DFT results

Formula  Symmetry  Functional  Electron effective mass [mₑ]
CuGaI4  #82  r2SCAN+rVV10  0.88
brownmillerite Ca2MnGaO5  #46  HSE  0.42
SnICl  Pnma  r2SCAN+rVV10  0.51
C14H18N4O2S2Si  #5  r2SCAN+rVV10  3.00
C11H19N4O4P  P-1  r2SCAN+rVV10  25.00
thiospinel iron indium sulfide  -  r²SCAN  1.40
C6H6NO8PrS  #2  r2SCAN+rVV10  6.70
lead zirconate (PbZrO3)  #55  r²SCAN  0.40
C13H22O2  #4  r2SCAN+rVV10  3.00
Cs2Sr2NpS6  #12  r2SCAN+rVV10  3.90
Li3Ca2TaS6  #12  r²SCAN  1.00
Ra2Sn  #225  r²SCAN  0.21
RuSeS  #43  r²SCAN  0.60
Cs2Y2ZrSe6  #12  r2SCAN+rVV10  0.73
CsAtBr4  #15  r2SCAN+rVV10  2.20
C16H14S4  P21/c  r2SCAN+rVV10  2.20